Calculated properties

crystal	symmetry	system	method	result
Ba₂MnCdO₄	P4/mmm	under biaxial strain of -1.2% in the (001) plane	PBEsol	a-axis length 3.806 angstrom; c-axis lattice parameter 9.273 angstrom; crystal density 6.255 g/cm³; nearest-neighbor distance averaged over all atoms 2.209 angstrom; shortest bond length from O to its first coordination sphere 1.903 angstrom; first-shell O bond distance (max.) 1.941 angstrom
Cd₅ZnSSe₅	Cm	-	r²SCAN	a-axis length 22.13 angstrom; lattice parameter b 4.244 angstrom; c-axis lattice parameter 7.372 angstrom; crystal density 5.359 g/cm³; nearest-neighbor distance averaged over all atoms 2.552 angstrom; conventional unit cell angle β 109.3 deg
TiSnS₄	C2/m	-	PBE+D3(BJ)	a-axis length 12.68 angstrom; lattice parameter b 3.523 angstrom; c-axis lattice parameter 6.246 angstrom; crystal density 3.989 g/cm³; nearest-neighbor distance averaged over all atoms 2.467 angstrom; conventional unit cell angle β 118.4 deg
Mn₂SeTe	P6̄m2	uniaxially strained by -1.2% along [0001]	PBEsol	a-axis length 3.819 angstrom; c-axis lattice parameter 6.142 angstrom; crystal density 6.773 g/cm³; nearest-neighbor distance averaged over all atoms 2.654 angstrom; shortest bond length from Mn to its first coordination sphere 2.619 angstrom; first-shell Mn bond distance (max.) 2.828 angstrom